Calculated properties

Calculations on AcCmV2O8 (space group I-4m2) with r2SCAN shifted to the HSE06 gap yield an ordinary index n_o at 589 nm (E ⊥ c) of 2.00 and a real part of the refractive index for E ∥ c at 589 nm of 2.16.
With r2SCAN+rVV10 shifted to the HSE06 gap, we obtain for triclinic C6H7O3F (space group P1) a n (λ = 589 nm, E at 9° to c) of 1.58, a refractive index for 589 nm light polarised at an angle of 23° to the a-axis of 1.62 and an index of refraction at 34° to the b-axis for a wavelength of 589 nm of 1.64.
Calculations on monoclinic Cs4HBr2F (space group P2/m) with r2SCAN+rVV10 shifted to the HSE06 gap yield a refractive index at 589 nm for light polarized along b of 1.66, an index of refraction for a-polarized light (589 nm) of 1.66 and a refractive index n for 589 nm light polarised normal to (001) of 1.68.
Calculations on BaAc2PtO5 (space group P4/mbm) with r2SCAN shifted to the HSE06 gap yield an ordinary index n_o at 589 nm (E ⊥ c) of 2.24 and a real part of the refractive index for E ∥ c at 589 nm of 2.25.